Computed values

r2SCAN meta-GGA run on Zr3Ir2Pd [Cmmm] finished: zz component of the Pd electric-field-gradient tensor in its principal axis system = -5.13 ×10²¹ V/m², EFG asymmetry parameter η at the Pd site = 0.19, size of the Pd NMR quadrupolar coupling C_Q = 81.9 MHz, Pd NQR frequency ν_NQR (highest line) = 24.4 MHz
r²SCAN+rVV10 run on LaSn2Bi3 [#26] finished: zz component of the La electric-field-gradient tensor in its principal axis system = -2.23 ×10²¹ V/m², EFG asymmetry parameter η at the La site = 0.58, size of the La NMR quadrupolar coupling C_Q = 11.1 MHz, La NQR frequency ν_NQR (highest line) = 2.30 MHz